Computed values

r²SCAN+rVV10 gives NaYTiNbO6 (P2_1) a maximum plasma frequency over all directions of 1.62 eV.
HSE06's gap, shifted by Allen-Heine-Cardona theory (r²SCAN) and a learned potential's expansion (of a structure that only it relaxed) gives K2Se3 (Cmc2_1) a band gap at room temperature using r2SCAN phonons of 1.24 eV.
DFT (r2SCAN) gives Al3SiP2ON7 (Pm) an incompressibility of 207 GPa.
hybrid DFT (HSE06) predicts that TeSe2O6 (Pa-3) has a calculated min. direct gap of 3.38 eV.
r²SCAN's bands fitted to HSE06's (with spin-orbit coupling) predicts that InAl3Sb4 (I-42m) (temperature: 600, bands: hse06, carriers: electrons, doping: 19) has an E_CBM − E_VBM of the bands used (HSE06+SOC) of 1.40 eV.
r²SCAN+rVV10 predicts that B7O6N3 (Cm) has a magnetic moment per atom of 0.00 μB/atom.
Boltzmann equation in r²SCAN gives LaAuSn (F-43m) (temperature: 300) a r²SCAN-calculated mean κph at room temperature of 2.41 W/m-K, a 300 K lattice thermal conductivity (LTC) in the lowest-κ direction from r2SCAN Boltzmann transport calculations of 2.41 W/m-K, a κL anisotropy (max/min) at room temperature from the r²SCAN phonon BTE of 1.00, a r2SCAN BTE mode-averaged phonon linewidth normalized by frequency at room temperature of 2.40 % and a relative coherence contribution to the lattice thermal conductivity at room temperature (BTE, r2SCAN) of 2.00 %.
HSEsol predicts that Cr4Ti5GeO18 (P-1) has a calculated energy band gap of 3.34 eV.
r²SCAN's bands fitted to HSE06's (with spin-orbit coupling) gives cinnabar-type HgTe (temperature: 300, bands: hse06, carriers: electrons, doping: 19) an E_CBM − E_VBM of the bands used (HSE06+SOC) of 0.91 eV.
hybrid DFT (HSE06) gives PbLa2Te4 (I-42d) a calculated energy band gap of 1.78 eV.
r²SCAN+rVV10 predicts that Ca5IBr4F5 (P4/n) has an enthalpy of formation of -3.29 eV atom⁻¹.
hybrid DFT (HSE06) gives Al6TeO12 (P-1) an enthalpy of formation of -2.68 eV atom⁻¹.
r²SCAN+rVV10 predicts that Cd3Be11Te14 (P-4m2) has an enthalpy of formation of -0.44 eV atom⁻¹.
DFT (r2SCAN) gives GaAlP2 (P3m1) an atomic volume of 20.4 Å³/atom.
r²SCAN+rVV10 predicts that Mg2TeS (Pna2_1) has a G-modulus of 16 GPa and an elastic modulus of 43 GPa.
DFT (r2SCAN) predicts that V2H (P42/mnm) has a bandwidth of hyperbolic dispersion of 0.00 eV, a chroma √(a*² + b*²) of 3, a L* of 78, a CIELAB a* of 3, a color coordinate b* of -1 and a minimum principal-axis plasma energy ħω_p,min of 4.88 eV.
DFT (r2SCAN) gives Be12Sn2O15 (P3m1) a magnetic moment per atom of 0.00 μB/atom.
r²SCAN with independent particles and HSE06's gap, at long wavelengths predicts that Li8TaNb7O24 (R3) has a Δn(ω→0) in the IPA of 0.089 and a long-wavelength refractive index (IPA) of 2.14.
DFT (r2SCAN) predicts that Zr4Al2C5 (P-3m1) has an incompressibility of 198 GPa.
DFT (r2SCAN) gives TlScSe2 (P63/mmc) (temperature: 300) a r2SCAN Boltzmann-transport lattice thermal conductivity κl along the best-conducting direction at room temperature of 1.91 W/m-K, an isotopically pure average lattice thermal conductivity at room temperature (r2SCAN, BTE) of 1.63 W/m-K, a 4ph scattering rate Γ_4ph normalised by the total rate for heat-carrying modes at room temperature (BTE with r2SCAN force constants) of 21.0 %, a thermal-conductivity-weighted median phonon mean free path at room temperature from r2SCAN BTE calculations of 4.8 nm, an a-axis lattice thermal conductivity at room temperature (r2SCAN, phonon BTE) of 1.91 W/m-K and a lattice thermal conductivity along the b axis at room temperature (BTE, r2SCAN) of 1.91 W/m-K.
r²SCAN+rVV10 predicts that Zn2HfSe4 (I-4) has a G-modulus of 17 GPa and an elastic modulus of 44 GPa.
hybrid DFT (HSE06) predicts that LuHO (F-43m) has a calculated min. direct gap of 5.61 eV and a calculated fundamental gap including spin–orbit effects of 5.03 eV.
DFT (r2SCAN) gives Y2TiN3 (P63/mmc) an incompressibility of 196 GPa.
DFT (r2SCAN) gives the (110) surface of AlTiNbO6 (P42nm) an ionization potential (IP) of 7.57 eV.